Task: estimate the HISS result for 4:1:1 amorphous In-Ga-Sn oxide (In:Ga:Sn atomic ratio) (remark: a learned potential made the glass; not checked against measurements; larger cells give narrower gaps).
Answer: computed gap measured between the tail states 3.13 eV

Task: estimate the DD-RSH-CAM (Thomas-Fermi range) result for amorphous In-Ga-Sn-Zn oxide (In:Ga:Sn:Zn = 2:1:1:2) (remark: a learned potential made the glass; not checked against measurements; this method's gaps are too wide, to judge by measurements on In-Ga-Zn oxides; larger cells give narrower gaps).
Answer: computed gap measured between the tail states 3.85 eV